Simulation summary

Task: estimate the r²SCAN+U result for the Ba₂VO₉P₂ (1 1 0) surface [C2/c, monoclinic] (outermost layer O, subsurface O and BaO, from the bulk band edges).
Answer: CBM depth below vacuum 2.80 eV

Q: What does PBE0 give for Sr on Hf's site next to Ti on Hf's site in HfO2 [Pca21] (remark: the host may rearrange around Sr_Hf–Ti_Hf(+1); the host may rearrange around Sr_Hf–Ti_Hf(0))?
A: The ε(+/0) − Ev is 1.03 eV.